formula & symmetry & theory & result \\
\hline
Al$_{2}$LuO$_{6}$Y & P4/mmm & MACE-MPA-0 (machine-learned potential) & stiffness matrix element C44 142.3 GPa \\
AsCl$_{2}$CsSr$_{2}$ & P$\bar{6}$m2 & MACE-MPA-0 (machine-learned potential) & stiffness matrix element C44 7.62 GPa; Poisson's ratio from the Hill-averaged bulk and shear moduli 0.274; speed of sound (longitudinal, polycrystalline) 2.996 km s⁻¹; isotropic aggregate V$_{S}$ 1.673 km s⁻¹; Debye temperature from elastic wave velocities 168.9 K \\